DFT results

Calculations on the (110) surface of ZrGeTe4 (space group Cmc21) (11.5 Å film) with LDA yield a conduction band minimum below the vacuum level of 4.51 eV.
With PET-OMat-S (machine-learned potential), we obtain for a (010)-oriented surface of RbAgHfTe₃ (space group P2₁/m) (8.3 Å thin film) a surface energy per unit area of 0.20 J m-2.
Calculations on PbGe₃STeSe₂ (space group Pm) with HSE06@PBE yield a calculated E_gap of 0.34 eV.
Calculations on MgZn3I8 (space group P-3m1) with LDA yield a formation energy of -1.21 eV atom⁻¹.
With PW91, we obtain for Hg₂AlIn₃Se₈ (space group C2) a me* of 0.11 m_e.
Calculations on a (100)-oriented surface of CdHfAs₂O₈ (space group I4̄m2) (3.4 Å thin film) with PBE (remark: doubtful: it includes the strain energy of another functional's geometry) yield a surface energy per unit area of 0.58 J m-2.
Calculations on Au_Zn in MgZnO₂ (space group R3̄m) (-1.5% biaxial strain in the (0001) plane (cubic {111}), 25% Au substitution) with PBEsol yield a lattice parameter c of 15.46 angstrom, an average distance from the impurity site to the 6 nearest atoms of 2.275 angstrom and a lattice volume change on a per-atom basis of 4.421 %.
Calculations on Mn substituting for Fe in tetragonal Fe2B (space group I4/mcm) (1 in 16) with r2SCAN yield a density of states within about 0.4 eV of the Fermi energy of 0.480 states/eV per atom, an electron spin polarization in an energy window around EF of -40.35 %, a net spin magnetization integrated over the cell of 37.38 μB and a max. atomic spin moment ms of 2.780 μB.
With RPBE, we obtain for Pb_In in zinc-blende InBi (site fraction 1/16) a density of states within about 0.4 eV of the Fermi energy of 0.145 states/eV per atom.
Calculations on a neutral Al vacancy (site 5 of 5) in GaAl5PAs5 (space group P3m1) (36-atom cell, from the pure elements) with LDA (remark: doubtful: it includes the strain energy of another functional's geometry) yield a formation enthalpy of 1.54 eV.
With r2SCAN, we obtain for Mg₄AsBr₃Cl₂ (space group P31m) a calculated widest DOS gap near the Fermi level EF of 2.656 eV and a calculated E_gap (HOMO-LUMO) of 2.656 eV.
With LDA, we obtain for Sr_Ba in BaPtSi₃ (space group I4mm) (site fraction 1/5) (remark: doubtful: it includes the strain energy of another functional's geometry) a ΔE_sub of -0.13 eV.
With PBE, we obtain for a (101̄0)-oriented surface of MoN (space group P6₃/mmc) (9.9 Å thin film) a ⟨dNN⟩ of 2.128 angstrom, a geometric slab thickness excluding atomic radii of 8.816 angstrom and a shortest interatomic contact of 2.096 angstrom.
With PBE, we obtain for Cl_Se (site 1 of 2) in Ge₄SSe₂Te (space group R3m) (site fraction 1/8) a ΔE_sub of 0.33 eV.
Calculations on neutral Hᵢ in Mo₂STe₃ (space group P3m1) (24-atom host supercell, chemical potentials taken from the elemental phases) with LDA (remark: doubtful: it includes the strain energy of another functional's geometry) yield a formation enthalpy of 0.21 eV.
With PBE, we obtain for Sb_Hg (site 2 of 3) in HgZnS₂ (space group P3m1) (site fraction 1/9) a lattice parameter a of 4.006 angstrom, a lattice parameter c of 20.40 angstrom, an average distance from the impurity site to the 4 nearest atoms of 2.686 angstrom and a lattice volume change on a per-atom basis of 0.524 %.